Q: What does LDA give for RP-structured Sr3Zr2O7 (orthorhombic Cmc2_1, stress-free, axes of the undistorted Ruddlesden-Popper cell, a ≤ b) (remark: not checked against measurements)?
A: The average bond angle at the anions bridging octahedra is 155.7 degrees and the largest deviation of α, β or γ from 90° is 0.1 degrees.